Calculations on the aqueous cleavage of the Ge-H bond of GeH(GeH3)2-H (a cluster model of germanium) by acid hydrolysis with H3O⁺ (extra explicit H2O: 3, etchant: 1 mol/L, pathway: direct, no adduct) with r2SCAN-D4/SMD//B3LYP-D4 (remark: this method missed its lab check; ωB97M-V's barriers for Ge and SiGe are far above those from measured etch rates) yield a Gibbs energy of activation at 25 °C taken as the largest increase from the reactants or any preceding minimum of 129.7 kJ/mol and a log10 of the pseudo-first-order Eyring rate constant per bond in s⁻¹ at 25 °C and 1 mol/L etchant of -9.9.